DFT results

crystal & symmetry & system & functional & result \\
\hline
L21 Ni$_2$FeGa & - & (110) surface, Ni$_2$FeGa termination above Ni$_2$FeGa & DFT (r2SCAN) & Ni magnetic moment (topmost sites, within atomic spheres) 0.57 Bohr magnetons; Fe magnetic moment (topmost sites, within atomic spheres) 3.26 Bohr magnetons \\
MnCo$_4$Ge$_6$ & I$\bar{4}$2m & (101) surface, half a layer of MnGe termination above Ge & DFT (r2SCAN) & Mn magnetic moment (topmost sites, within atomic spheres) 4.10 Bohr magnetons \\
xenotime-type europium(III) arsenate & - & (110) surface, 2 O termination above EuAs & DFT (r2SCAN) & Eu magnetic moment (topmost sites, within atomic spheres) 6.02 Bohr magnetons \\
Ba10Cu5O17 & P-1 & (010) surface, ending in half a plane of Cu over O, Ba and O & DFT (r2SCAN) & Cu magnetic moment (topmost sites, within atomic spheres) 0.36 Bohr magnetons \\
calcite-type cobalt(II) carbonate & - & (10$\bar{1}$4) surface, O termination above CoCO & r2SCAN+U & Co magnetic moment (topmost sites, within atomic spheres) 2.59 Bohr magnetons \\
LuCoC & P4$_2$/mmc & (103) surface, half a layer of Co termination above Lu & DFT (r2SCAN) & Co magnetic moment (topmost sites, within atomic spheres) 1.46 Bohr magnetons \\